DFT results

Calculations on Sr2Ag2Al (Immm) with PBEsol yield a lowest zone-center optical phonon frequency (negative if imaginary) of 82.48 cm-1.